Computed values

crystal  space group  case  functional  result
Bi₆TeSe₅  P3m1  -  r2SCAN+rVV10  calculated band-gap energy 0.00 eV
SnHfPb₂O₆  Pmm2  [100] axis strained uniaxially by -0.8%  PET-OMAD-S (machine-learned potential)  strain energy E_s 0.599 meV per atom; σ (uniaxial, tension positive) -1.711 GPa